First-principles data

Cl6 Hg1 Rb1 Tl1 (space group P312); r²SCAN+rVV10; calculated lowest direct bandgap including spin-orbit interaction: 2.48 eV
Ba3 Pt1 S2 (space group Immm); r²SCAN+rVV10; calculated lowest direct bandgap including spin-orbit interaction: 2.06 eV
O3 Sr1 Te1 (space group C2); DFT-r2SCAN; calculated lowest direct bandgap including spin-orbit interaction: 3.86 eV
Cu1 Rb5 Sb2 (space group R-3m); r²SCAN+rVV10; calculated lowest direct bandgap including spin-orbit interaction: 1.26 eV